Simulation summary

According to DFT (r2SCAN), wurtzite-structure ZnO with 25% of its cation sites occupied by Ca ((0001) film, biaxial strain ε = -2%, one Zn36Ca12O48 quasirandom cell, no domain walls) (remark: not checked against measurements) has a piezoelectric stress coefficient e33 of 1.35 C/m², a piezoelectric stress coefficient e31 of -0.69 C/m², a piezoelectric stress coefficient e15 of -0.54 C/m² and an e31,f of -1.52 C/m².

At the RPBE//r2SCAN+rVV10 level, the etch step CCl4(g) → CCl3 (on 2 Ti) + Cl (on 1 Ti), where the CCl3 is held only through its Cl, with no bond from its C to the surface (CCl4 breaking its C-Cl bond) on pristine tetragonal SrTiO3(001) with TiO2 termination (periodic surface cell, 1.21 nm² in area) (remark: not checked against measurements; a spin crossing wasn't calculated; the saddle may be that of another motion) shows an E(TS) − E(adsorbed state) of 0.73 eV, a saddle-point energy relative to the separated reactants of 1.05 eV, an activation energy of the reverse reaction of -0.05 eV and an overall energy barrier (largest energy rise from any state to any later state) of 1.11 eV.